Simulation summary

Q: What does DFT-r2SCAN give for the (123) surface of Mg8PdPt2 (Immm)?
A: The workfunction is 3.94 eV.

Q: What does DFT-r2SCAN give for a La3InTe2(010) slab (No. 71)?
A: The workfunction is 3.26 eV.

Task: estimate the r2SCAN+rVV10 result for a UB4(201) slab (No. 127).
Answer: workfunction 3.56 eV
When UB4 (P4/mbm) is measured, the work function is 3.4 eV (thermionic emission).

Q: What does DFT-r2SCAN give for an Er2Rh3Ga5(130) slab (No. 72)?
A: The workfunction is 3.97 eV.

Task: estimate the DFT-PBEsol result for a Sc2MgO(10-17) slab (No. 166).
Answer: workfunction 3.22 eV

Task: estimate the DFT-r2SCAN result for a Zr2TcCo(211) slab (No. 225).
Answer: workfunction 3.53 eV

Task: estimate the DFT-r2SCAN result for a Sc4N(021) slab (No. 15).
Answer: workfunction 3.31 eV

Task: estimate the DFT-r2SCAN result for a NbPt2(015) slab (No. 71).
Answer: workfunction 4.89 eV

Q: What does DFT-r2SCAN give for a ScZrSn(0001) slab (No. 194)?
A: The workfunction is 3.36 eV.

Q: What does DFT-r2SCAN give for the (110) surface of HfGe (Immm)?
A: The workfunction is 4.81 eV.

Q: What does DFT-r2SCAN give for a SrTh3N4(0001) slab (No. 194)?
A: The workfunction is 3.04 eV.

Q: What does r2SCAN+rVV10 give for a Sc3AlSi2(001) slab (No. 71)?
A: The workfunction is 2.92 eV.

Q: What does r2SCAN+rVV10 give for a LaPdBi2(113) slab (No. 129)?
A: The workfunction is 3.90 eV.

Q: What does DFT-r2SCAN give for a K2AuHg(20-1) slab (No. 11)?
A: The workfunction is 2.10 eV.

Q: What does DFT-r2SCAN give for a MgHf3(111) slab (No. 221)?
A: The workfunction is 4.24 eV.

Q: What does DFT-r2SCAN give for a LiSr8(100) slab (No. 139)?
A: The workfunction is 2.56 eV.

Task: estimate the r2SCAN+rVV10 result for a Nd3Pt2(11-20) slab (No. 148).
Answer: workfunction 2.86 eV

Q: What does DFT-r2SCAN give for a Rh3Sn2(11-22) slab (No. 164)?
A: The workfunction is 4.49 eV.

Task: estimate the r2SCAN+rVV10 result for a RaMo3Te3(10-10) slab (No. 176).
Answer: workfunction 2.67 eV

Q: What does DFT-r2SCAN give for the (30-31) surface of ScNi5 (P6/mmm)?
A: The workfunction is 4.18 eV.

Task: estimate the DFT-r2SCAN result for a hexagonal Fe3Sn(21-30) slab.
Answer: workfunction 4.27 eV

Task: estimate the DFT-r2SCAN result for a Ta2NbRu(331) slab (No. 225).
Answer: workfunction 4.07 eV

Q: What does DFT-r2SCAN give for a Zr2Ni2Ag(211) slab (No. 127) (nonmagnetic calculation)?
A: The workfunction is 3.81 eV.

Q: What does DFT-r2SCAN give for the (100) surface of Nb3Bi (Pm-3n)?
A: The workfunction is 3.76 eV.